Calculated properties

| Crystal | Space group | Case | Method | Remark | Result |
|---|---|---|---|---|---|
| PF2O on the (111) surface of iridium | - | - | optB88-vdW//rev-vdW-DF2 | the same calculation in rev-vdW-DF2 missed its lab check | reaction energy of formation from gaseous H2O, PH3, HF and H2 -3.15 eV |
| diamond cubic Si | Fd-3m | Hf migration by the interstitial mechanism, path: the lowest for long-range travel, charge +1 | HSE06 | a change of spin could lower the barrier; the same calculation in r2SCAN missed its lab check | activation volume for migration (positive when the barrier increases with pressure) 9.5 Å^3; slope of migration energy vs. tensile biaxial strain in the (001) plane -73 meV/%; minimum strain derivative of the migration barrier over orientations, uniaxial stress along [110] (tensile strain positive) -76 meV/%; (∂Em/∂ε)_max over orientations, uniaxial stress along [110], tension positive 8 meV/% |
| Si impurity at the hcp Ru (11-23)[1-100] symmetric tilt GB | - | 1.21 solute atoms per nm² | PBEsol | the same calculation in r2SCAN missed its lab check | minimum segregation energy over all sites, relative to the most stable bulk Ru site (negative if bound) -1.06 eV |
| NiAl(110) at zero adsorbate coverage | - | etch step HBr(g) → Br (on 1 Al and 2 Ni) + H (on 1 Al and 1 Ni) (HBr breaking its H-Br bond), 0.92 nm² cell | r²SCAN+rVV10 | - | Br-H separation at the saddle point (bond broken in the reaction) 1.56 Å; ν_imag of the transition state (lower bound) 73 cm^-1 |
| alpha-quartz SiO2 | P3221, no. 154 | nearest-neighbor F_{O}–Ge_{Si} pair, charge +1 | r2SCAN | - | average Bader charge of 2 Si atoms 3.5 Å from the defect center 3.25 e; Bader atomic charge at a single O site (distance to defect centre: 3.5 Å) -1.62 e; Bader atomic charge at a single O site (distance to defect centre: 3.8 Å) -1.63 e; Bader atomic charge at a single O site (distance to defect centre: 4.2 Å) -1.63 e |
| W2N | I41/amd, no. 141 | - | LAK | not checked against measurements; the lattice has imaginary phonons at 295 K in one or more functionals | total Fermi surface area, summed over both spins 34.2 Å⁻²; average Fermi velocity 5.64 ×10⁵ m/s; density of states at the Fermi level 0.482 states/(eV atom) |
| Mo (110), bare | - | reaction MoOF4 → MoF4* + O* at a full inhibitor layer of butanethiol (bound by BuSH → C4H9S* + ½ H2; 5.9 per nm²), less one molecule per cell,, 1.54 nm² cell, gas at 10 Pa | transition-state theory on optB88-vdW//r²SCAN+rVV10 | not checked against measurements; from a constrained structure, not a true saddle; the adsorbed precursor is ionized, so this holds only at about one per cell; the inhibitors move aside, over an unknown barrier; the rate leaves out the wait in a deeper state, so may be far too fast; the top may be a constrained point on the way into the layer; with estimated vibrations | Ea(from adsorbed state, 400 °C) in the Arrhenius rate law 0.27 eV; log10 of the surface reaction rate constant relative to the adsorbed state, k in s⁻¹, T = 400 °C 10.1 |
| zinc blende Si0.5Ge0.5 | - | nearest-neighbor Sb_{Si}–V_{Ge} pair, an ordered alloy, net spin 1 μB at charge 0 and 0 μB at charge -1 | r2SCAN | the same atoms are lower as another defect; may be a broken-symmetry spin state; it has rearranged away from the named sites; a lower electronic state was found; one vibration describes it poorly; such values missed their lab check | effective vibrational energy ħΩ of the charge 0 state along the 0/-1 configuration coordinate 9 meV; S (q = -1, from the q = 0 geometry) 2.3; effective vibrational energy ħΩ of the charge -1 state along the 0/-1 configuration coordinate 11 meV |
| nitrogen adatom on fluorine-precovered rhodium (111) (11.9 × 10¹⁴ F atoms/cm²) | - | 1.01 nm² cell | rev-vdW-DF2 | this method missed its lab check on clean surfaces | ΔE_form (ref. NH3(g) and H2(g)) 1.20 eV; change in adsorption energy relative to the clean surface (positive = weaker binding) 0.85 eV |
| t-HfO2:Y (P42/nmc) with 12.5% Y on the cation sublattice and 3.12% charge-compensating V_O on the O sublattice | - | clamped to the polar phase's (111) plane at +2% biaxial strain, in its own lowest orientation, one quasi-random Hf28Y4O62 cell | r2SCAN | not checked against measurements; the tetragonal cell is distorted, and is tetragonal only on average | mean electronic dielectric constant 4.58 |
| indium gallium oxide (amorphous, 1 In per 5 Ga) | - | O atom (bonded to 1 In and 2 Ga at 1.85 to 2.06 Å), defect-free, quenched sample 1 | HSE06 on r²SCAN geometries | such values missed their lab check; a learned potential made the glass | C_Q (e²qQ/h) of ¹⁷O 5.39 MHz |
| a-HfO2 with a surface OH coverage of 6.7 per nm² | - | reaction O-H* + Hf(OtBu)4 → O-Hf(OtBu)3* + tBuOH (Hf(OtBu)4 = tetrakis(tert-butoxo)hafnium) at a full inhibitor layer of butanethiol (bound by BuSH + OH* → C4H9S* + H2O; 3.3 per nm²), 1.19 nm² cell, gas at 10 Pa | transition-state theory on r²SCAN+rVV10 | not checked against measurements; a surface atom is drawn up, over an unknown barrier; an unconfirmed saddle; crowded by its periodic images; one patch of a glass that a learned potential made; with estimated vibrations | log10(r_net / s⁻¹) per site at 150 °C, competing reactions neglected -13.2; log10(r_net / s⁻¹) per site at 250 °C, competing reactions neglected -12.1; log10(r_net / s⁻¹) per site at 350 °C, competing reactions neglected -11.3 |
| amorphous mixed oxide of indium, gallium and zinc in the atomic proportions 3:2:1 | - | O atom (bonded to 2 In and 1 Ga; 2.91 Å from the defect) at an O vacancy holding one H (charge +1; as H on metal; the missing O was bonded to 2 In, 1 Ga and 1 Zn; nearest metals Ga at 1.9 Å, Zn at 2.5 Å, In at 2.7 Å, In at 3.1 Å and In at 3.6 Å) | r2SCAN | such values missed their lab check; a learned potential made the glass | C_Q (e²qQ/h) of ¹⁷O 5.13 MHz; asymmetry ηQ of the quadrupole coupling tensor 0.20 |
| bare TiN(100) | - | MoOF4 adsorbed on a full inhibitor layer of aniline (bound by aniline → C6H6N* + ½ H2; 4.5 per nm²), 1.78 nm² cell, gas at 10 Pa | transition-state theory on r²SCAN+rVV10 | not checked against measurements; the adsorbed precursor is ionized, so this holds only at about one per cell; with estimated vibrations | log10 of the equilibrium fractional coverage by the intact molecule at 400 °C, ignoring reactions -6.2 |
| amorphous SiCN:H dielectric whose H atomic fraction is 39% (represented by Si36N22C28H54) | - | reaction Si-H + H2S → Si-SH + H2 of one molecule with one Si-H bond, at one 1.5 Å bond picked for a low product, with the attacked Si bonded to 1 H, 1 N and 2 C, and the leaving H to 1 Si | rev-vdW-DF2 on r²SCAN+rVV10 geometries | the same calculation in r2SCAN+rVV10 missed its lab check on reaction energies; the glass is a bond-switching model | ΔEr (free gas + empty glass → reacted glass + free gaseous byproduct, < 0 if favorable) -0.83 eV |
| TiO2:Y,F (rutile, 1 Y_Ti + 1 F_O in 16 f.u.) | - | lowest arrangement found, stress-free, space group Cm | DD-PBE0 on r²SCAN+rVV10 geometries | not checked against measurements; the rutile cell can't hold a distortion that may lower it | theoretical E_gap 3.16 eV |
| amorphous Si2N2O functionalized with NH2 at 1.7/nm², OH at 3.4/nm² and NH at 3.4/nm² | - | reaction O-H* + MoCl5 → O-MoCl4* + HCl at a full inhibitor layer of (dimethylamino)trimethylsilane (bound by SiMe3(NMe2) + H* → SiC3H9* + C2H7N; 2.5 per nm²), less one molecule per cell,, 1.18 nm² cell, gas at 10 Pa | transition-state theory on rev-vdW-DF2//r²SCAN+rVV10 | not checked against measurements; an unconfirmed saddle; its edge-sharing tetrahedra may be unusually reactive; one patch of a glass that a learned potential made; the slab has a lower form; with estimated vibrations | Ea(from adsorbed state, 400 °C) in the Arrhenius rate law 0.56 eV; log10 of the surface reaction rate constant relative to the adsorbed state, k in s⁻¹, T = 400 °C 5.2; log10 of the back-reaction rate constant in s⁻¹ at 400 °C -1.5; log10 of the reactive sticking coefficient at 400 °C -7.9 |
| bare Ru(0001) versus amorphous SiO2 with 4.1 OH per nm² | - | initial uptake of (1-ethyl-1,4-cyclohexadiene)(ethylbenzene)ruthenium after the inhibitor aniline (100 Pa; a layer with a one-molecule gap in each cell wherever it stays), precursor at 10 Pa | transition-state theory on r²SCAN+rVV10 (no better than guessing on published processes) | this method missed its lab check on sticking probabilities; first steps on ideal surfaces, not a film's selectivity; one patch of a glass that a learned potential made; the limits are for a further step that takes 1 s or no time; the reference surface relaxed to a lower form; the slab has a lower form; this approach missed its lab check on selectivity; uptake on Ru(0001) may be too high; uptake on SiO2 is rough | lower limit of log10 of the uptake-rate ratio Ru(0001)/SiO2 at 150 °C 0.0; lower limit of log10 of the uptake-rate ratio Ru(0001)/SiO2 at 250 °C 0.2; lower limit of log10 of the uptake-rate ratio Ru(0001)/SiO2 at 350 °C 0.9; upper limit of the log10 uptake-rate ratio Ru(0001)/SiO2 at 150 °C 4.4; upper limit of the log10 uptake-rate ratio Ru(0001)/SiO2 at 250 °C 7.4; upper limit of the log10 uptake-rate ratio Ru(0001)/SiO2 at 350 °C 8.5 |
| hydroxylated m-ZrO2(-111) with 4.5 bridging OH/nm² | - | bis(ethylcyclopentadienyl)ruthenium adsorbed on a full inhibitor layer of acetic acid (bound by AcOH + OH* → C2H3O2* + H2O; 4.5 per nm²), less one molecule per cell,, 1.33 nm² cell | HSE06-D3(BJ)//r²SCAN+rVV10 | not checked against measurements | ΔE_ads for the molecularly adsorbed state (negative = stable) -1.25 eV |
| Cu2O | Pn-3m | Co on Cu's site, with the pure elements as reservoirs | r²SCAN with HSE06 band edges | not checked against measurements | formation energy ΔEf with the Fermi level at the center of the bandgap 0.28 eV; equilibrium charge state for a mid-gap Fermi level 0.00 e |
| amorphous InGaZnO4 cooled from the melt at 270 K/ps | - | O atom (bonded to 1 In and 2 Ga; 1.73 Å from the defect) at interstitial H (charge +1; as a hydroxyl; nearest metals Ga at 2.4 Å, Zn at 2.6 Å, Ga at 2.6 Å, In at 2.7 Å and In at 2.7 Å) | r2SCAN | such values missed their lab check; a learned potential made the glass | C_Q (e²qQ/h) of ¹⁷O 3.89 MHz; asymmetry ηQ of the quadrupole coupling tensor 0.17 |
| Re-doped 2H-MoTe2 monolayer (free-standing) with Re replacing Mo and a neighbouring adsorbed H atom | - | - | rev-vdW-DF2 | the same atoms are lower as another defect; such values missed their lab check | (2+/+) defect level above the top of the valence band -0.01 eV; (2+/+) defect level below the bottom of the conduction band 1.11 eV; ε(+2/+1) vs. vacuum -5.09 eV; (+/0) defect level above the top of the valence band 0.63 eV; (+/0) defect level below the bottom of the conduction band 0.48 eV; ε(+1/0) vs. vacuum -4.45 eV |
| reaction CH3NH* → CH3N* + H* on Si-terminated ZrSi2(021) (axes c < a < b) | - | - | harmonic transition-state theory on r²SCAN+rVV10//rev-vdW-DF2 | the same calculation in rev-vdW-DF2 missed its lab check on barriers | decadic logarithm of the forward rate coefficient in s⁻¹ at 200 °C 0.0; decadic logarithm of the forward rate coefficient in s⁻¹ at 300 °C 2.3; decadic logarithm of the forward rate coefficient in s⁻¹ at 400 °C 3.9; log10(k_rev/s⁻¹) at 300 °C, per site at unit coverages 0.6 |
| B substituting for Si at the (131) twin boundary in C54 TiSi2 | - | 1.37 solute atoms per nm², with a the shortest axis and c the longest | r2SCAN | - | nearest-neighbor B-Si distance (shortest) 2.05 Å; nearest-neighbor B-Ti distance (shortest) 2.40 Å; boron solute charge by Bader partitioning -1.67 e; GB expansion along the plane normal, referenced to the clean GB -0.07 Å |
| aqueous conversion of [Sc(H3SiO4)(H2O)5]²⁺ (octahedral, singlet, ligand bound by 1 O, protonated at O ×3) to [Sc(H3SiO4)(H2O)6]²⁺ (capped trigonal prismatic, singlet, ligand bound by 1 O, protonated at O ×3) | - | balanced by liquid water; ligand, in any protonation state: silicate | ωB97M-V/SMD//B3LYP-D4 with no outer waters | not checked against measurements | ΔG⦵ at 25 °C 10.6 kJ/mol |
| CH2C(C)C* → CHC(C)C* + H* on Ni(111) | - | - | RPBE//rev-vdW-DF2 | not checked against measurements | reaction energy for separately adsorbed reactants and products 0.80 eV |
| MoSi2 | I4/mmm, no. 139 | Al_{Mo} | r2SCAN | not checked against measurements; may not be converged with the cell's size | heat of solution of aluminum (references: bulk Al and bulk Mo) 3.81 eV |
| pristine rutile SnO2(110) | - | reaction Sn* + CH3OH(g) → Sn(OCH3)* + H* (on O) at a top Sn atom (originally bonded to 5 O), 1.29 nm² cell | rev-vdW-DF2//r²SCAN+rVV10 | not checked against measurements; sensitive to the slab's thickness | ΔE of ligand uptake -1.76 eV |
| filled Re3B-type V3PN | - | (001) top surface, current along [100], single crystal with fully diffuse surfaces | r²SCAN + a Boltzmann size-effect model | not checked against measurements; its bulk resistivity comes from a calculation that missed its lab check; the mean free path is too short for Boltzmann transport to be reliable | thin-film resistivity at 295 K and 5 nm thickness 66.3 μΩ·cm; thin-film resistivity at 295 K and 10 nm thickness 61.8 μΩ·cm; thin-film resistivity at 295 K and 20 nm thickness 59.6 μΩ·cm |
| AlCl3 adsorbate on the clean (110) surface of copper | - | coverage 0.93 per nm², intact | vdW-DF2 | the same calculation in r2SCAN+rVV10 missed its lab check | E_ads (vs. ½ Al2Cl6) -0.60 eV |
| MoOCl3* decomposition to MoCl3* + O* over Mo/N-terminated β-Mo2N(001) | - | - | optB88-vdW//rev-vdW-DF2 | the same calculation in rev-vdW-DF2 missed its lab check; it probably has a faster way to split | activation barrier relative to the adsorbed reactant 1.69 eV; Ea,app (from the gas-phase reactant) -3.96 eV |
| SiCl4 adsorbate on the clean (110) surface of tungsten | - | coverage 0.88 per nm², intact | rev-vdW-DF2 | at best metastable, as a reacted form is lower in r2SCAN+rVV10 | d_min(Cl_ads-W_surf) 2.77 Å |